Calculated properties

formula, space group, system, theory, remark, result
TiTaNbIr, "F-43m, No. 216", under biaxial strain of -1.5% in the (001) plane, r2SCAN, -, electronic DOS in a window of about ±0.2 eV centered on the Fermi energy 0.720 states/eV per atom; mean carrier speed at the Fermi energy 3.657 10⁵ m/s; strain energy E_s 8.396 meV atom⁻¹; average of the two in-plane principal stresses (tension taken as positive) -5.736 GPa
Hf2ZrInC, "P4/mmm, No. 123", lattice parameters set to Hf2TiInC values, LDA, -, electronic DOS in a window of about ±0.2 eV centered on the Fermi energy 0.500 states/eV per atom
La2PdSi3, "Pmm2, No. 25", -, LDA, -, electronic DOS in a window of about ±0.2 eV centered on the Fermi energy 0.467 states/eV per atom
CaAg2La, "Fm-3m, No. 225", -, BLYP, -, electronic DOS in a window of about ±0.2 eV centered on the Fermi energy 0.879 states/eV per atom; mean carrier speed at the Fermi energy 3.751 10⁵ m/s
Mn3SnGe2, "P6/mmm, No. 191", -, PBEsol+SOC, -, electronic DOS in a window of about ±0.2 eV centered on the Fermi energy 0.486 states/eV per atom; max. atomic spin moment m_s 2.091 Bohr magnetons; max. abs. orbital moment on a single atom 0.028 Bohr magnetons
ZrMn2As2, "I4/mmm, No. 139", -, HSE06, -, electronic DOS in a window of about ±0.2 eV centered on the Fermi energy 0.451 states/eV per atom; spin polarization near E_F -35.42 %; max. atomic spin moment m_s 3.927 Bohr magnetons
Nb3Au2, "I4/mmm, No. 139", -, BLYP, -, electronic DOS in a window of about ±0.2 eV centered on the Fermi energy 0.754 states/eV per atom
Y3ScC2Te2, P3m1, -, optB88-vdW, -, electronic DOS in a window of about ±0.2 eV centered on the Fermi energy 0.193 states/eV per atom
SrPd3Au2, P6/mmm, -, HSE06, -, electronic DOS in a window of about ±0.2 eV centered on the Fermi energy 0.283 states/eV per atom
Au4GaAl3, "P4/mmm, No. 123", lattice parameters set to Rh4GaAl3 values, SCAN, -, electronic DOS in a window of about ±0.2 eV centered on the Fermi energy 0.270 states/eV per atom
AgPt, "P4/nmm, No. 129", -, PBEsol, -, electronic DOS in a window of about ±0.2 eV centered on the Fermi energy 0.875 states/eV per atom; mean carrier speed at the Fermi energy 4.047 10⁵ m/s; arithmetic mean of the Voigt and Reuss shear moduli 60.12 GPa; isotropic Young's modulus in the Voigt–Reuss–Hill (VRH) scheme 162.9 GPa; elastic tensor component C11 315.3 GPa; elastic tensor component C12 104.7 GPa
LiScCu4, "F-43m, No. 216", -, PBEsol, -, electronic DOS in a window of about ±0.2 eV centered on the Fermi energy 0.657 states/eV per atom; arithmetic mean of the Voigt and Reuss shear moduli 40.81 GPa; isotropic Young's modulus in the Voigt–Reuss–Hill (VRH) scheme 108.7 GPa; elastic tensor component C11 151.6 GPa; elastic tensor component C12 85.70 GPa; elastic tensor component C44 47.06 GPa
CaZnSn, "P4/nmm, No. 129", -, HSEsol, -, electronic DOS in a window of about ±0.2 eV centered on the Fermi energy 0.142 states/eV per atom
MgNb2Ni3, "P4/mmm, No. 123", under biaxial strain of -1.6% in the (001) plane, PBEsol+SOC, -, electronic DOS in a window of about ±0.2 eV centered on the Fermi energy 0.662 states/eV per atom
MoP2 (molybdenum diphosphide), "C2/m, No. 12", P = 9 GPa, PBEsol, -, electronic DOS in a window of about ±0.2 eV centered on the Fermi energy 0.194 states/eV per atom
Co2In2Ge, "P-3m1, No. 164", -, LDA, -, electronic DOS in a window of about ±0.2 eV centered on the Fermi energy 0.729 states/eV per atom
MgIn2, "P-62m, No. 189", -, r2SCAN, doubtful, electronic DOS in a window of about ±0.2 eV centered on the Fermi energy 0.454 states/eV per atom
HfTi2S3Se3, "P3m1, No. 156", -, rev-vdW-DF2, -, electronic DOS in a window of about ±0.2 eV centered on the Fermi energy 0.206 states/eV per atom
GaAlNAs, "P-4m2, No. 115", -, LAK, -, electronic DOS in a window of about ±0.2 eV centered on the Fermi energy 0.090 states/eV per atom
MnSi2, P6222, -, LDA (VWN), -, electronic DOS in a window of about ±0.2 eV centered on the Fermi energy 0.513 states/eV per atom; spin polarization near E_F 39.17 %; max. atomic spin moment m_s 1.027 Bohr magnetons
CoPdSi, "F-43m, No. 216", lattice parameters set to IrPdSi values, SOGGA, -, electronic DOS in a window of about ±0.2 eV centered on the Fermi energy 0.731 states/eV per atom; mean carrier speed at the Fermi energy 3.828 10⁵ m/s; max. atomic spin moment m_s 0.050 Bohr magnetons
HfPtSe3Te, "P3m1, No. 156", under biaxial strain of +1.5% in the (0001) plane, LDA (VWN), -, electronic DOS in a window of about ±0.2 eV centered on the Fermi energy 0.165 states/eV per atom
LaCuSi3, "I4mm, No. 107", -, HSE12s, -, electronic DOS in a window of about ±0.2 eV centered on the Fermi energy 0.319 states/eV per atom
Heusler TiCu2Al, -, under uniaxial strain of -3% in the [110] direction, HISS, -, electronic DOS in a window of about ±0.2 eV centered on the Fermi energy 0.314 states/eV per atom; mean carrier speed at the Fermi energy 6.589 10⁵ m/s; strain energy E_s 6.538 meV atom⁻¹; tension-positive uniaxial stress -4.969 GPa